Within PBE+U, Rb2FeGe2O6 (C2221) is found to have a lattice parameter a of 6.702 angstrom, a unit cell dimension b of 10.15 angstrom and a lattice parameter c of 11.25 angstrom.
WMoP2As2 (Cm) (+2% uniaxial strain along [001], other dimensions held) was studied in DFT-PBEsol, where its DOS near E_F (about ±0.2 eV) equals 0.193 states/eV per atom, its E_strained − E_unstrained equals 5.258 meV per atom and its axial stress under uniaxial loading (tensile positive) equals 5.430 GPa.
Within DFT-PBEsol, the Co-Fe compound CoFe (Amm2) (-1.2% biaxial strain in the (100) plane) is found to have a lattice parameter a of 3.994 angstrom, a unit cell dimension b of 2.752 angstrom, a lattice parameter c of 11.70 angstrom, a crystallographic density D_x of 8.890 g/cc, a mean NN distance of 2.376 angstrom and a minimum first-shell coordination distance d_min of Co of 2.370 angstrom. When unstrained CoFe (wairauite, Pm-3m) is measured, the density is 8.23 g/cm³ (calculated from X-ray cell).
In2GeSiO7 (Cm) was studied in DFT-PBE, where its formation energy from the elements equals -1.88 eV per atom.
Within LDA (VWN), a sheet of SnO (-1.5% uniaxial strain along a shortest lattice vector) (remark: doubtful) is found to have a directional harmonic mean hole mass ⟨1/m_h*⟩⁻¹ of 4.070 m_e.
Within DFT-PBE, BaSrZr2O6 (barium strontium zirconium oxide) (P4/mmm) (-0.8% biaxial strain in the (110) plane) is found to have a calculated E_g of 3.18 eV.
TaNbMo2S8 (Imm2) (-1% biaxial strain in the (010) plane) was studied in GFN1-xTB (tight binding), where its DOS near E_F (about ±0.4 eV) equals 0.413 states/eV per atom, its E_strained − E_unstrained equals 1.918 meV per atom and its average of the two in-plane principal stresses (tension taken as positive) equals -1.886 GPa.
Within DFT-PBEsol, CaNbO3 (calcium niobium oxide) (Pm-3m) (at 20 GPa) is found to have a softest optical mode frequency at q = 0 (negative if unstable) of 27.73 cm^-1.